{"compound": "Cl-modified Cu(111) (13.7 Cl nm⁻² added to the bare surface)", "system": "recoil ejection of Cu from the surface, kick along the outward normal to the Cu atom, which has 4 Cu-Cl bonds to the surface and lies 1.10 Å below the highest atom, 0.66 nm² cell at 0 K", "method": "RPBE on r2SCAN geometries", "remark": "the same calculation in r2SCAN missed its lab check on differences between elements' cohesive energies", "vertical dissociation energy for removing a neutral copper atom at fixed geometry [eV]": 3.97}
{"compound": "uncovered In0.5Ga0.5As(110) substrate", "system": "recoil ejection of Ga from the surface, kick along the outward normal to the Ga atom, which has 3 Ga-As bonds to the surface and lies 0.84 Å below the highest atom, 1.46 nm² cell at 0 K", "method": "r2SCAN+rVV10 on r2SCAN geometries", "remark": "not checked against measurements", "vertical dissociation energy for removing a neutral gallium atom at fixed geometry [eV]": 6.04}